Calculated properties

1. Mg3N2 (P-3m1): r2SCAN+D3(BJ)-ATM mean atomic volume 11.3 Å3/atom
2. Nb2MnIn (P4/mmm), -1.5% biaxial strain in the (001) plane: PBEsol+DMFT maximum dynamically screened moment of a d shell in the paramagnetic state 0.316 μB, instantaneous d-shell moment (maximum over sites) 1.887 μB, quasiparticle mass renormalisation 1.264
3. Y4PdNi2Zn (R-3m): BEEF-vdW E_form -0.51 eV atom⁻¹
4. NbCo2NiSi5 (P3m1): r2SCAN mean atomic volume 13.4 Å3/atom
5. Gd2AgZn (P4/mmm), -1% biaxial strain in the (001) plane: PBEsol strain perpendicular to the (001) plane 1.289 %
6. MgIn2HfO6 (R-3), -1.5% uniaxial strain along [1-100]: PBEsol mean atomic volume 12.3 Å3/atom
7. Sr2YBiO2Te3 (Cm): PBEsol hole conductivity effective mass (directional harmonic mean) 0.534 m_0
8. ordered Cs0.25Rb0.25K0.5CaP (I4mm): HSE06 E_form -0.85 eV atom⁻¹
9. Gd3S2F4 (I4/mmm): PBEsol electron spin polarization in an energy window around E_F -97.82 %, largest local spin magnetic moment μ_spin 6.760 μB
10. VCo2 (Immm), on the lattice of VPt2: BEEF-vdW (remark: doubtful) electronic DOS in a window of about ±0.2 eV centered on the Fermi energy 1.773 states/eV per atom, ⟨v_F⟩ 2.093 10⁵ m/s, electron spin polarization in an energy window around E_F -42.99 %, largest local spin magnetic moment μ_spin 1.578 μB
11. TiCo6Ge6 (P6/mmm), -2.25% uniaxial strain along [0001]: OFR2 electronic DOS in a window of about ±0.4 eV centered on the Fermi energy 0.671 states/eV per atom
12. Ni3Ag3Sn2 (P4mm), -3.6% biaxial strain in the (001) plane: r2SCAN mean atomic volume 15.5 Å3/atom